Computed values

Formula & Case & Method & Remark & Log10 of the reaction probability per collision from the gas (300 °C, if the layer doesn't block it) \\
\hline
(CH3)2NNH2* dissociation to CH3N(CH2)NH2* + H* on PF3/Ru(0001) with 2.9 PF3 species/nm² & 1.02 nm² cell & harmonic transition-state theory on rev-vdW-DF2 & this method missed its lab check on clean surfaces' barriers; any barrier to entering the layer is left out; may be too fast, as any rise to the separated fragments isn't counted & 0.0 \\